Computed values

rev-vdW-DF2 predicts that *Ir(CH2CHCH2)3 + *O → *Ir(CH2CHCH2)2(CH2CHCH) + *OH on Ir(100) (remark: this method puts whole depositions too far uphill) has a ΔE_rxn (species adsorbed separately) of -3.85 eV.
DFT (r2SCAN) gives an additional F atom in a-Ti42C17N41 (in one cell, at the highest saddle of the easiest endless path, with nearby atoms Ti 2.05, Ti 2.13, Ti 2.28, Ti 2.36 Å away, without zero-point energy) (remark: not checked against measurements; the glass itself settled at a site, which makes this unsure; a most stable site has a host atom moved to another place, and a lower one may have been missed; for H in metallic glasses such barriers are mostly above the measured ones; a learned potential made the glass) an activation barrier for diffusion of 2.40 eV.
rev-vdW-DF2 gives adsorbed RuCl4 on Ru(0001) with preadsorbed CH3 at 5.9 per nm² (slab cell with a surface area of 1.02 nm²) (remark: this method missed its lab check on clean surfaces; it may split as it lands) a change in adsorption energy relative to the clean surface (positive = weaker binding) of 1.88 eV.
hybrid DFT (HSE06) predicts that V_O+F near the interface of the Al-doped HfO2/SiO2 stack on Si(001) (0.5 Å into the amorphous SiO2 from interface 2, the first interface of SiO2 with HfO2) (remark: one site in one model; not checked against measurements) has an E_bind of F (isolated-atom reference, positive = stable against loss of the atom), same charge 0 with and without the atom of 3.39 eV.
hybrid DFT (HSE06) gives the Y_Al-V_N associate in wurtzite aluminum nitride (charge -1, spin 1, about Cs symmetry, nucleus: N with 4 Al at 1.91 to 1.95 Å and 1 Y at 2.89 Å, 2.89 Å from the atom with the most spin) (remark: the ground state is unsure) a principal component of A(¹⁴N) with the smallest absolute value of 9.42 MHz, a ¹⁴N A-tensor eigenvalue of intermediate magnitude of 9.82 MHz, an A(¹⁴N) principal value (largest in magnitude) of 12.3 MHz and a core-polarization correction to the ¹⁴N Fermi-contact hyperfine coupling of -0.84 MHz.
r2SCAN+rVV10 predicts that the band of the rock of NH2 bonded to two Si (one mode per cell) at the reacting site before the step N-MoF5* + NH3 → N-MoF4(NH2)* + HF (earlier: MoF6 binds at N-H and loses F as HF; one surface proton had also moved) on (0001)-oriented β-Si3N4 with 6.0 NH2 and 6.0 NH surface species per nm² (1.5 nm² per periodic cell) (remark: not checked against measurements) has an infrared intensity I_⊥ (per cell, field perpendicular to the surface plane) of 3.5 km/mol.
DFT (r2SCAN) gives an O atom (neighbours Ga at 1.82 Å (which has 2 O), Zn at 1.97 Å (4 O), In at 2.10 Å (5 O); 2.95 Å from the defect) at an O vacancy holding one H (charge 0; as H on metal; the missing O was bonded to 1 In, 1 Ga and 1 Zn; nearest metals Ga at 2.1 Å, Zn at 2.2 Å, In at 2.5 Å, Zn at 3.0 Å and Zn at 3.5 Å) in amorphous mixed oxide of indium, gallium and zinc in the atomic proportions 4:2:3 (remark: a learned potential made the glass; it may ionize in a larger cell; this form is never the stable one in HSE06) an atomic s spin population ρ_s in the PAW sphere of 0.007 electrons and a n_p↑ − n_p↓ within the atomic PAW sphere of 0.067 electrons.
r2SCAN+rVV10//rev-vdW-DF2 gives cyclo-CH2CH2CH2CH2CH2 adsorbed on the Co/Si-terminated CoSi2(110) surface (remark: the same calculation in rev-vdW-DF2 missed its lab check on binding energies) a harmonic Gibbs free energy of adsorption at 10 Pa and 200 °C of 0.55 eV, a harmonic Gibbs free energy of adsorption at 10 Pa and 300 °C of 0.78 eV and a harmonic Gibbs free energy of adsorption at 10 Pa and 400 °C of 1.02 eV.
optB86b-vdW on r2SCAN geometries gives Si hopping between interstitial positions in TiTaN2 [#141] (ordered alloy) (remark: not checked against measurements; sensitive to the numerical settings) an E_m along [100] of 1.25 eV, a barrier to long-range 3D migration of 1.62 eV, a dissolution energy of Si at the rate-limiting saddle point (reference: bulk silicon) of 9.51 eV and a direct interstitial hopping barrier (no intermediate substitutional configuration) of 1.09 eV.
r2SCAN on HSE06 geometries gives the Ge_Ga-N_O associate in beta-gallium oxide (charge +1, spin 1/2, on the Ga site with 4 O at a mean 1.84 Å and the O site with 3 Ga at a mean 1.87 Å, about C1 symmetry, nucleus: Ga with 4 O at 1.82 to 1.87 Å, 3.39 Å from the atom with the most spin) a C_Q(⁶⁹Ga) of -16.4 MHz and an atomic spin population (Voronoi partitioning) of -0.001 electrons.
r2SCAN+rVV10 predicts that the reaction Ga-O-H* + SiMe3(NMe2) → Ga-O-SiMe3* + HNMe2 (next cycle's ligand exchange; following O-H* + GaMe3 → O-GaMe2* + CH4 and then O-GaMe2* + H2O → O-GaMe(OH)* + CH4 and then O-GaMe(OH)* + H2O → O-Ga(OH)2* + CH4; the grafted Ga is bonded to one O and one OH of the surface) on α-cristobalite SiO2(101) with 4.9 single silanols per nm² (1.63 nm² cell) (remark: not checked against measurements; includes a rearrangement of the surface; the starting surface has a lower form) has an initial-state adsorption energy ΔE_ads (negative if energetically favourable) of -1.45 eV.
a mean-field microkinetic model on RPBE//rev-vdW-DF2 (worse than guessing on published processes) gives thermal ALD of Co on Co(0001) from Co(Me-amd)2, then SiH(CH3)3 (doses: 10 Pa for 2 s then 100 Pa for 10 s, with 5 s purges, Me-amd: N,N'-dimethylacetamidinate) (remark: this model missed its lab check; the model has no sink for the precursor's carbon, so any that stays limits growth; saturation is unsure, as dense layers rebuild the surface; no growth of Co, with solid C favoured; that may be false, as this functional puts deposition too far uphill) a net Co atom uptake per ALD cycle at 100 °C of 0.00 atoms/nm², a net Co atom uptake per ALD cycle at 200 °C of 0.00 atoms/nm², a net Co atom uptake per ALD cycle at 300 °C of 0.00 atoms/nm² and a net Co atom uptake per ALD cycle at 400 °C of 0.00 atoms/nm².